Q: What does HSE06 hybrid DFT give for a tin-on-arsenic substitution (Sn_As) in CdNaAs (space group #62) (doped with 12.5% tin)?
A: The calculated energy gap between occupied and unoccupied states is 0.000 eV.

Q: What does r²SCAN+SOC give for the (10-10) surface of hR24-WB3 (space group R-3m) (6.0 Å film)?
A: The vacuum work function is 5.39 eV.

Task: estimate the r²SCAN+SOC result for the neutral hydrogen interstitial (H_i) in Al3GaPd4La2 (space group #21) (30-atom supercell).
Answer: density of states N(E) averaged over approximately EF ± 0.4 eV 0.576 states/eV per atom

Q: What does PBEsol+DMFT give for ZnPtRhSc (space group #216)?
A: The maximum long-time d-shell magnetic moment in the paramagnetic phase is 0.056 μB, the highest instantaneous on-site magnetic moment of the d electrons is 1.121 μB and the quasiparticle mass enhancement 1/Z is 1.057.

Q: What does DFT (PBEsol) give for PtIr4V5 (space group #123)?
A: The K0 is 293 GPa.

Q: What does DFT-LDA give for a neutral gallium interstitial (Ga_i) in Ga5InP4As2 (space group #21) (24-atom supercell)?
A: The calculated energy gap between occupied and unoccupied states is 0.000 eV.

Q: What does r2SCAN meta-GGA give for a neutral oxygen monovacancy (V_O) (next to 3 Sc) in ScLuY2O6 (space group #187) (30-atom simulation cell, with respect to the elemental phases)?
A: The defect formation energy is 6.59 eV.

Q: What does DFT (PBEsol) give for an antimony-on-tin substitution (Sb_Sn) in Sn2In2AgAu7 (space group #12) (substituted fraction x = 1/4) (remark: doubtful)?
A: The ΔE_sub is 0.13 eV.